When SiH₃SiH₂* on Si-terminated NbSi₂(101̄2) is calculated with RPBE//rev-vdW-DF2 (remark: the same calculation in rev-vdW-DF2 missed its lab check; some starts fell apart, so it may be short-lived), the formation energy relative to SiH₄(g) and H₂(g) is -0.49 eV.
When the titanium–rhodium neutral-atom pair in isolation (lowest electronic state found, head-on collision, vs. center-of-mass energy) is calculated with scalar-relativistic MP2 (remark: not checked against measurements; far from CCSD(T), as second order isn't enough), the closest-approach distance at 30 eV is 1.205 Å.
We ran r2SCAN+rVV10 on the reaction Si-N + H2O → Si-OH + H-N of one molecule with one Si-N bond in a-SiCN:H (21 at.% H, Si₄₆N₃₂C₂₆H₂₈) (min. found across such bonds) (remark: barely checked against measurements; the glass is a bond-switching model; this glass's gap and easiest reactions may be those of defects; probably about 0.2 eV too low, to judge by coupled cluster on molecules) and found that its reaction barrier measured from the free molecule and the empty glass is -0.02 eV.
We ran r2SCAN+rVV10 on a zero-bias MIM junction of FE Hf₀.₅Zr₀.₅O₂(111) (Pca2_1) with Ru(0001) on both sides (6 cation planes thick, ordered alloy, hcp Ru strained to fit the film, abrupt single-domain model, polarization counted from cubic fluorite, with 1/2 O removed and 1/2 F added for each outermost cation at its top interface, polarized away from the top interface, planes counted from the interface that the polarization points away from) (remark: not checked against measurements) and found that its avg. cation Bader charge, cation plane no. 1 is 2.55 e, its avg. cation Bader charge, cation plane no. 2 is 2.67 e, its avg. cation Bader charge, cation plane no. 3 is 2.67 e, its avg. cation Bader charge, cation plane no. 4 is 2.67 e, its avg. cation Bader charge, cation plane no. 5 is 2.67 e and its avg. cation Bader charge, cation plane no. 6 is 2.51 e.